{"formula": "Na1 S3 Tl1", "sg": "P-1, triclinic", "xc": "G0W0 with spin-orbit coupling", "calculated bandgap [eV]": 2.41}
{"formula": "Co2 Ge3 Tb3", "sg": "Cmcm, orthorhombic", "xc": "r²SCAN", "remark": "4f levels left out", "calculated bandgap [eV]": 0.00}
{"formula": "Pt3 S4 Se4 Ta2", "sg": "Pbam, orthorhombic", "xc": "HSE06", "calculated bandgap [eV]": 1.21}
{"formula": "As4 S3", "sg": "R3m, rhombohedral", "xc": "HSE06", "calculated bandgap [eV]": 2.62}
{"formula": "Cu1 Lu1 O6 Y2", "sg": "P2/c, monoclinic", "xc": "HSE06", "calculated bandgap [eV]": 2.04}
{"formula": "Ag15 Cu1 N32 Nb1 P15", "sg": "I-4, tetragonal", "xc": "r2SCANh", "calculated bandgap [eV]": 2.26}
{"formula": "Hf1 N1 Zr4", "sg": "C2/c, monoclinic", "xc": "HSE06", "calculated bandgap [eV]": 0.00}
{"formula": "Ti2Cr2ZnSi7", "sg": "C2/c", "xc": "r²SCAN", "calculated bandgap [eV]": 0.00}
{"formula": "As1 O5 V1", "sg": "Pnma, orthorhombic", "xc": "HSE06", "calculated bandgap [eV]": 3.59}
{"formula": "S1 Si1 Y2", "sg": "R-3m, rhombohedral", "xc": "HSE06", "calculated bandgap [eV]": 0.00}
{"formula": "Cu4 Mg3 O8 W1", "sg": "R-3m, rhombohedral", "xc": "HSE06", "calculated bandgap [eV]": 1.76}
{"formula": "Al8 B4 C3", "sg": "R-3c, rhombohedral", "xc": "HSE06", "calculated bandgap [eV]": 0.92}